Computed values

Cs7Cu7O16 [C2/m, No. 12] / r2SCAN+U / B0: 17 GPa
HHf3N4 [P4mm, No. 99] / DFT-r2SCAN / B0: 240 GPa
Pd3TiO8 [Pm] / DFT-r2SCAN / B0: 84 GPa
Cd(IO3)2 (cadmium iodate) [P2_1/c, No. 14] / r2SCAN+rVV10 / B0: 39 GPa
Cs2Mo3S3Se3W3 [P-6, No. 174] / r2SCAN+rVV10 / B0: 38 GPa
GeO6Ti2 [Pbcn, No. 60] / DFT-r2SCAN / B0: 243 GPa
Cu3Co2AlO6 [P63/mcm] / r2SCAN+U / B0: 195 GPa
Au6P12Si3Sn7 [R3, No. 146] / r2SCAN+rVV10 / B0: 75 GPa
Be4MgS5 [I-4, No. 82] / r2SCAN+rVV10 / B0: 89 GPa
Be4Li [I4/m, No. 87] / DFT-r2SCAN / B0: 82 GPa
BaNb3O6 [P6322] / DFT-r2SCAN / B0: 126 GPa
Cu3O3Pd [C2/c, No. 15] / r2SCAN+U / B0: 141 GPa
NaCaNb2O6 [Pmn21] / DFT-r2SCAN / B0: 162 GPa
N2O5Zr4 [Fmm2, No. 42] / DFT-r2SCAN / B0: 197 GPa
LiN6Ti5 [C2/m, No. 12] / DFT-PBEsol / B0: 267 GPa
GdAgTi2O6 [Pmn21] / DFT-r2SCAN / B0: 167 GPa
CdCs4Te3 [P4_2/mnm, No. 136] / r2SCAN+rVV10 / B0: 15 GPa
AsBaCs4O12Sb3Sr3 [R3, No. 146] / DFT-r2SCAN / B0: 31 GPa
HgReO4 (mercury(I) perrhenate) [P-1, No. 2] / r2SCAN+rVV10 / B0: 26 GPa
B3BeTi2 [Imm2, No. 44] / DFT-r2SCAN / B0: 221 GPa
In2RhRu [Fm-3m, No. 225] / r2SCAN+rVV10 / B0: 186 GPa
LaZnSnAs [I4/mmm] / r2SCAN+rVV10 / B0: 65 GPa
BaGa(BO3)F2 [P63/m] / DFT-r2SCAN / B0: 78 GPa
Ni4BeSi [P4mm] / DFT-r2SCAN / B0: 219 GPa